Simulation summary

formula & space group & system & theory & remark & result \\
\hline
α-aluminum oxide & - & hafnium–hydrogen complex ($\mathrm{Hf_{Al}}$–$\mathrm{H_{i}}$), charge +1, spin 1/2, about C1 symmetry, nucleus: O with 3 Al at 1.85 to 2.00 Å and 1 Hf at 1.99 Å, 2.33 Å from the atom with the most spin & DD-PBE0 on HSE06 geometries & this charge is never the stable one & ¹⁷O isotropic hyperfine coupling constant -3.87 MHz; anisotropic ¹⁷O hyperfine coupling constant b (A∥ = a + 2b) -4.13 MHz; ¹⁷O NQCC 2.40 MHz; net spin within the atom's Voronoi cell 0.021 electrons \\
monoclinic ZrO2 & P21/c & F on O's site next to interstitial F, charge +1, spin 1/2, on the O site with 3 Zr at a mean 2.09 Å, about C1 symmetry, nucleus: O with 1 F at 2.09 Å and 3 Zr at 2.16 to 2.29 Å, with the most spin & r2SCAN on HSE06 geometries & in a test radical the isotropic part was over 25% off the all-electron value & ¹⁷O isotropic hyperfine coupling constant -93.8 MHz; anisotropic ¹⁷O hyperfine coupling constant b (A∥ = a + 2b) -115 MHz \\